Simulation summary

Crystal & Space group & Case & Theory & Remark & Result & experiment \\
\hline
SiO$_{2}$ & C222$_{1}$ & uniaxial [001] strain of +4.5% & r²SCAN & doubtful: the cell's symmetry or starting geometry may have kept it from a lower structure & ρ 2.121 g/cc; average nearest-neighbor distance 1.607 Å; smallest first-neighbour distance of oxygen 1.603 Å; largest O–ligand distance in the first coordination shell 1.611 Å; average transverse strain 0.368 % & unstrained SiO2 (α-tridymite, C2221): density = 2.26 g/cm³ (natural mineral) \\
Ni$_{2}$PdIn & P4/mmm & - & r²SCAN & - & ρ 10.16 g/cc; average nearest-neighbor distance 2.687 Å; lattice parameter a 3.835 Å; c 3.764 Å; average Pd-site bond length (12 nearest neighbors) 2.695 Å & - \\
CdCuVO$_{4}$ & Cm & - & r²SCAN & - & ρ 6.019 g/cc; average nearest-neighbor distance 1.888 Å; lattice parameter a 11.45 Å; lattice parameter b 2.948 Å; c 5.319 Å; lattice angle β of the conventional cell 116.7 degrees & - \\
tetragonal BaPdAlSi2 & I4mm & - & r²SCAN & - & ρ 5.215 g/cc; average nearest-neighbor distance 2.691 Å; lattice parameter a 4.466 Å; c 10.44 Å; average Al-site bond length (5 nearest neighbors) 2.669 Å & - \\
CsLiS & P4/nmm & - & GGA-PBEsol & - & ρ 3.797 g/cc; average nearest-neighbor distance 2.827 Å; lattice parameter a 4.416 Å; c 7.710 Å; average Li-site bond length (4 nearest neighbors) 2.535 Å & - \\
MgAs$_{2}$ & Pna2$_{1}$ & - & r²SCAN & - & ρ 3.583 g/cc; average nearest-neighbor distance 2.472 Å; lattice parameter a 10.25 Å; lattice parameter b 5.617 Å; c 5.605 Å; average As-site bond length (2 nearest neighbors) 2.425 Å & - \\
ZrTiS$_{4}$Br$_{3}$Cl & P1 & - & r²SCAN+D3(BJ) & - & ρ 3.649 g/cc; average nearest-neighbor distance 2.365 Å; lattice parameter a 6.584 Å; lattice parameter b 6.689 Å; c 7.076 Å; mean separation ⟨d⟩ between zirconium and its 8 closest neighbors 2.656 Å & - \\
PbCd$_{5}$Te$_{5}$S & R3 & - & GGA-PBEsol & - & ρ 5.931 g/cc; average nearest-neighbor distance 2.713 Å; lattice parameter a 8.040 Å; c 21.60 Å; mean separation ⟨d⟩ between sulfur and its 4 closest neighbors 2.567 Å; mean separation ⟨d⟩ between tellurium and its 4 closest neighbors 2.876 Å & - \\
Ag$_{3}$VO$_{4}$ & Imm2 & - & r²SCAN & - & ρ 6.303 g/cc; average nearest-neighbor distance 1.919 Å; lattice parameter a 5.869 Å; lattice parameter b 7.233 Å; c 5.443 Å; average distance from the Ag site to its first coordination shell 2.443 Å & - \\
Mg4IrCuGe2 & P-6m2 & - & r²SCAN & - & ρ 5.994 g/cc; average nearest-neighbor distance 2.635 Å; lattice parameter a 4.297 Å; c 8.633 Å; average Cu-site bond length (3 nearest neighbors) 2.481 Å & - \\
ordered Sr$_{0.25}$Ca$_{0.75}$O & Pm-3m & - & r²SCAN & - & ρ 3.834 g/cc; average nearest-neighbor distance 2.451 Å; lattice parameter a 4.901 Å; mean separation ⟨d⟩ between strontium and its 6 closest neighbors 2.451 Å; mean separation ⟨d⟩ between calcium and its 6 closest neighbors 2.451 Å & - \\
Zn$_{3}$Se$_{2}$Te & P3m1 & - & r²SCAN & - & ρ 5.404 g/cc; average nearest-neighbor distance 2.484 Å; lattice parameter a 4.109 Å; c 20.25 Å; average Zn-site bond length (4 nearest neighbors) 2.523 Å & - \\
Ti$_{4}$PtZn & Cmmm & - & r²SCAN & - & ρ 7.849 g/cc; average nearest-neighbor distance 2.728 Å; lattice parameter a 4.386 Å; lattice parameter b 9.900 Å; c 4.404 Å; average Ti-site bond length (12 nearest neighbors) 2.874 Å & - \\
In2S2Se & Imm2 & - & r²SCAN & - & ρ 4.452 g/cc; average nearest-neighbor distance 2.516 Å; lattice parameter a 3.981 Å; lattice parameter b 12.35 Å; c 5.653 Å; average In-site bond length (4 nearest neighbors) 2.519 Å & - \\
Ba$_{2}$MnCo$_{3}$Sb$_{4}$ & C222 & - & GGA-PBEsol & - & ρ 7.343 g/cc; average nearest-neighbor distance 2.702 Å; lattice parameter a 6.281 Å; lattice parameter b 11.38 Å; c 6.287 Å; mean separation ⟨d⟩ between cobalt and its 4 closest neighbors 2.509 Å & - \\
Ti4B3C & Cm & - & r²SCAN & - & ρ 4.807 g/cc; average nearest-neighbor distance 2.033 Å; lattice parameter a 6.507 Å; lattice parameter b 5.966 Å; c 4.502 Å; lattice angle β of the conventional cell 111.2 degrees & - \\
Mn$_{3}$FeRu$_{2}$Ni$_{3}$Ga$_{3}$ & Imm2 & - & r²SCAN & - & ρ 9.019 g/cc; average nearest-neighbor distance 2.492 Å; lattice parameter a 4.124 Å; lattice parameter b 12.37 Å; c 5.834 Å; mean separation ⟨d⟩ between ruthenium and its 8 closest neighbors 2.551 Å & - \\
ordered SrSe$_{0.75}$Te$_{0.25}$ & I4/mmm & - & r²SCAN & - & ρ 4.546 g/cc; average nearest-neighbor distance 3.149 Å; lattice parameter a 6.399 Å; c 12.76 Å; average Sr-site bond length (6 nearest neighbors) 3.197 Å & - \\
Al$_{4}$SnSiSe$_{2}$ & I-4 & - & r²SCAN & - & ρ 3.409 g/cc; average nearest-neighbor distance 2.486 Å; lattice parameter a 5.833 Å; c 11.81 Å; mean separation ⟨d⟩ between silicon and its 4 closest neighbors 2.435 Å; mean separation ⟨d⟩ between tin and its 4 closest neighbors 2.597 Å & - \\
ordered In$_{0.5}$Al$_{0.5}$Bi & Pmmn & - & GGA-PBEsol & - & ρ 8.587 g/cc; average nearest-neighbor distance 3.022 Å; lattice parameter a 3.278 Å; lattice parameter b 6.013 Å; c 10.98 Å; average Bi-site bond length (8 nearest neighbors) 3.174 Å & - \\
Ti2CAs & R-3m & - & r²SCAN & - & ρ 5.662 g/cc; average nearest-neighbor distance 2.291 Å; lattice parameter a 3.240 Å; c 17.68 Å; minimum Ti–neighbor distance d$_{min}$ 2.185 Å & - \\
MoTaNb$_{2}$C$_{2}$ & P3m1 & - & r²SCAN & - & ρ 9.902 g/cc; average nearest-neighbor distance 2.167 Å; lattice parameter a 3.114 Å; c 9.722 Å; average Mo-site bond length (3 nearest neighbors) 2.130 Å & - \\
Ti3MoCN3 & R3m & - & GGA-PBEsol & - & ρ 6.382 g/cc; average nearest-neighbor distance 2.101 Å; lattice parameter a 2.992 Å; c 29.57 Å; average Mo-site bond length (6 nearest neighbors) 2.166 Å & - \\
LiCaP & P-62m & - & r²SCAN & - & ρ 2.222 g/cc; average nearest-neighbor distance 2.764 Å; lattice parameter a 6.984 Å; c 4.140 Å; average Li-site bond length (12 nearest neighbors) 2.997 Å & - \\
BaNiBr6 & R-3m & - & r²SCAN & - & ρ 4.772 g/cc; average nearest-neighbor distance 2.524 Å; lattice parameter a 10.02 Å; c 8.114 Å; average distance from the Br site to its first coordination shell 2.411 Å & - \\
Ba$_{2}$HfTiRh$_{2}$As$_{4}$ & C222 & - & r²SCAN & - & ρ 7.292 g/cc; average nearest-neighbor distance 2.720 Å; lattice parameter a 5.741 Å; lattice parameter b 13.91 Å; c 5.741 Å; average As-site bond length (4 nearest neighbors) 2.572 Å & - \\
Ca$_{4}$TaNbN$_{6}$ & C2 & - & r²SCAN & - & ρ 5.573 g/cc; average nearest-neighbor distance 2.202 Å; lattice parameter a 5.675 Å; lattice parameter b 9.831 Å; c 5.857 Å; lattice angle β of the conventional cell 109.1 degrees & - \\
KCu$_{3}$O$_{2}$ & P2 & - & r²SCAN & - & ρ 4.631 g/cc; average nearest-neighbor distance 1.957 Å; lattice parameter a 4.140 Å; lattice parameter b 4.643 Å; c 9.806 Å; lattice angle β of the conventional cell 95.31 degrees & - \\
monoclinic ordered K0.5Rb1.5AgSb & Pm & - & r²SCAN & - & ρ 4.219 g/cc; average nearest-neighbor distance 3.193 Å; lattice parameter a 6.742 Å; lattice parameter b 6.466 Å; c 7.040 Å; lattice angle β of the conventional cell 104.6 degrees & - \\
full-Heusler MnRh$_{2}$Sb & Fm-3m & - & r²SCAN & - & ρ 10.25 g/cc; average nearest-neighbor distance 2.720 Å; lattice parameter a 6.281 Å; average Rh-site bond length (8 nearest neighbors) 2.720 Å & - \\
RbAgSb$_{2}$S$_{4}$ & C2 & - & r²SCAN & - & ρ 3.819 g/cc; average nearest-neighbor distance 2.546 Å; lattice parameter a 8.260 Å; lattice parameter b 10.37 Å; c 6.804 Å; lattice angle β of the conventional cell 122.5 degrees & - \\
PbMg2SeTe2 & Cm & - & r²SCAN & - & ρ 4.692 g/cc; average nearest-neighbor distance 2.724 Å; lattice parameter a 15.39 Å; lattice parameter b 4.460 Å; c 6.484 Å; lattice angle β of the conventional cell 110.2 degrees & - \\